DFT results

Crystal; System; Method; Remark; Result
interstitial oxygen in an m-HfO2(001) stack contacted on both sides by TaC(001) electrodes; 2.6 Å from the outermost electrode layer at interface 1, areal density 7.5×10¹³ cm⁻²; DFT-PBEsol; "one site in one model; the defect moves or rebonds away from this site"; "number of Bader electrons that the electrode gains from the defect -0.85; Bader charge of the O atom -1.20 e"
interstitial F in a stack of amorphous SiO2 sandwiched between W(110) electrodes, with an excess of 1.8 O per nm²; 1.6 Å from the outermost electrode layer at interface 1, areal density 8.8×10¹³ cm⁻²; LAK; "one site in one model; unstable Bader basins"; "number of Bader electrons that the electrode gains from the defect -0.68; Bader charge of the F atom -0.76 e"
La on Si's site in a stack of amorphous SiO2 between Mo(110) electrodes with 1.8 more O per nm²; 3.9 Å from the electrode's outer plane at interface 1, in the amorphous SiO2, at a site bonded to 4 O, 8.9×10¹³ per cm²; DFT-r2SCAN; "one site in one model; the defect moves or rebonds away from this site"; "number of Bader electrons that the electrode gains from the defect -0.42; length of the La atom's shortest bond, to O 2.2 Å; Bader charge of the La atom 2.20 e"
interstitial N in a stack of amorphous Al2O3 sandwiched between W(110) electrodes, with an excess of 6.2 O per nm²; 1.3 Å from the outermost electrode layer at interface 1, areal density 8.8×10¹³ cm⁻²; DFT-HSE06; "one site in one model; the defect moves or rebonds away from this site"; "number of Bader electrons that the electrode gains from the defect -1.32; Bader charge of the N atom -1.73 e"
O vacancy in an Ru(0001)–a-SiO2–Ru(0001) sandwich containing 1.1 surplus O atoms per nm²; 2.0 Å from the outermost atomic plane of the electrode at interface 1, coordinated by 1 Ru and 1 Si, 10.5×10¹³ cm⁻²; DFT-PBEsol; one site in one model; number of Bader electrons that the electrode gains from the defect 0.52
interstitial F in a stack of monoclinic HfO2(010) between TiN(001) electrodes with 3.7 more O per nm²; 2.6 Å from the electrode's outer plane at interface 1, 9.4×10¹³ per cm²; DFT-PBEsol; one site in one model; "number of Bader electrons that the electrode gains from the defect -0.36; Bader charge of the F atom -0.74 e"
V_O in an amorphous-HfO2 stack between TaN(001) electrodes; 1.9 Å from the outermost atomic plane of the electrode at interface 2, coordinated by 2 Hf and 1 Ta, 8.0×10¹³ cm⁻²; DFT-r2SCAN; "one site in one model; the defect moves or rebonds away from this site"; "number of Bader electrons that the electrode gains from the defect 1.02; shortest distance across the vacancy, Hf-Hf 3.19 Å"
an O vacancy in a stack of amorphous SiO2 between TaN(001) electrodes with 4.0 more O per nm²; 3.9 Å from the electrode's outer plane at interface 2, in the amorphous SiO2, at a site bonded to 2 Si, 8.0×10¹³ per cm²; LAK; "one site in one model; unstable Bader basins"; number of Bader electrons that the electrode gains from the defect -0.01
O at an interstitial site in a stack of orthorhombic Hf0.5Zr0.5O2 between two W(001) contacts; 1.6 Å from the outermost electrode layer at interface 2, areal density 7.5×10¹³ cm⁻²; LAK; one site in one model; "number of Bader electrons that the electrode gains from the defect -0.99; Bader charge of the O atom -1.34 e"
La_Al in the Mo(110)/a-Al2O3/Mo(110) stack; z = 2.7 Å from the electrode's outer plane, interface 1, 4 O coordination, 8.9×10¹³ cm⁻²; LAK; one site in one model; "number of Bader electrons that the electrode gains from the defect -0.17; Bader charge of the La atom 2.04 e"
interstitial O in a stack of orthorhombic Hf0.5Zr0.5O2 between TiN(111) electrodes with 5.6 more O per nm²; 1.2 Å from the outermost electrode layer at interface 1, areal density 6.3×10¹³ cm⁻²; DFT-HSE06; "one site in one model; the defect moves or rebonds away from this site; run without spin"; "number of Bader electrons that the electrode gains from the defect -0.01; Bader charge of the O atom -1.41 e"
oxygen vacancy in a metal-insulator-metal structure with amorphous ZrO2 and Pt(111) electrodes; 2.1 Å from the outermost atomic plane of the electrode at interface 1, coordinated by 1 Pt and 3 Zr, 9.9×10¹³ cm⁻²; DFT-HSE06; "one site in one model; run without spin"; number of Bader electrons that the electrode gains from the defect 0.91
Cl_O substitutional defect in the Pt(111)/m-HfO2(010)/Pt(111) heterostructure; 2.1 Å from the outermost atomic plane of the electrode at interface 1, coordinated by 2 Hf and 1 Pt, 9.4×10¹³ cm⁻²; DFT-r2SCAN; one site in one model; "number of Bader electrons that the electrode gains from the defect 0.37; length of the Cl atom's shortest bond, to Pt 2.4 Å; Bader charge of the Cl atom -0.62 e"
V_O in an amorphous-HfO2 stack between Ti3AlC(001) electrodes; 2.1 Å from the outermost atomic plane of the electrode at interface 2, coordinated by 2 Hf and 1 Ti, 7.2×10¹³ cm⁻²; LAK; one site in one model; number of Bader electrons that the electrode gains from the defect -0.05
an O vacancy in a stack of monoclinic HfO2(010) between Mo(110) electrodes with 5.6 more O per nm²; 4.4 Å from the electrode's outer plane at interface 1, in the monoclinic HfO2, at a site bonded to 4 Hf, 9.4×10¹³ per cm²; DFT-HSE06; one site in one model; "number of Bader electrons that the electrode gains from the defect 0.01; shortest distance across the vacancy, Hf-Hf 3.36 Å"
interstitial F in a stack of amorphous HfO2 and amorphous SiO2 between TiN(001) electrodes with 1.7 more O per nm²; 1.8 Å from the electrode's outer plane at interface 1 (with the amorphous HfO2), 8.6×10¹³ per cm²; DFT-r2SCAN; one site in one model; "number of Bader electrons that the electrode gains from the defect -0.56; length of the F atom's shortest bond, to Ti 1.97 Å; Bader charge of the F atom -0.78 e"
oxygen vacancy in a metal-insulator-metal structure with amorphous HfO2 and W(110) electrodes; within the amorphous HfO2 layer, d = 4.1 Å from the electrode's outermost plane, interface 1, 4 Hf neighbours, 8.8×10¹³ cm^-2; DFT-r2SCAN; one site in one model; "number of Bader electrons that the electrode gains from the defect 0.69; shortest distance across the vacancy, Hf-Hf 3.58 Å"
substitutional Cl on the O site in the TiN(001)/m-ZrO2(010)/TiN(001) MIM stack, O-rich by 5.5 per nm²; 2.1 Å from the outermost atomic plane of the electrode at interface 1, coordinated by 1 Ti and 2 Zr, 9.2×10¹³ cm⁻²; DFT-r2SCAN; one site in one model; "number of Bader electrons that the electrode gains from the defect 0.38; length of the Cl atom's shortest bond, to Ti 2.39 Å; Bader charge of the Cl atom -0.69 e"
F_O in the Ru(0001)/a-Al2O3/Ru(0001) stack; 2.4 Å from the outermost atomic plane of the electrode at interface 1, coordinated by 2 Al and 1 Ru, 10.5×10¹³ cm⁻²; DFT-r2SCAN; one site in one model; "number of Bader electrons that the electrode gains from the defect 0.52; length of the F atom's shortest bond, to Al 1.8 Å; Bader charge of the F atom -0.94 e"
Cl_O in the Ru(0001)/a-HfO2/Ru(0001) stack; 1.9 Å from the outermost atomic plane of the electrode at interface 1, coordinated by 3 Hf and 1 Ru, 10.5×10¹³ cm⁻²; DFT-r2SCAN; "one site in one model; includes another atom's leaving its site"; "number of Bader electrons that the electrode gains from the defect 0.42; length of the Cl atom's shortest bond, to Ru 2.53 Å; Bader charge of the Cl atom -0.63 e"
interstitial H in a stack of amorphous Ta2O5 between TiN(001) electrodes with 5.2 more O per nm²; 2.4 Å from the electrode's outer plane at interface 1, 8.6×10¹³ per cm²; LAK; one site in one model; "number of Bader electrons that the electrode gains from the defect 0.32; Bader charge of the H atom 0.60 e"
interstitial O in a stack of amorphous Al2O3 between TaN(001) electrodes; 1.8 Å from the electrode's outer plane at interface 2, 8.0×10¹³ per cm²; DFT-PBEsol; one site in one model; "number of Bader electrons that the electrode gains from the defect -0.49; Bader charge of the O atom -1.57 e"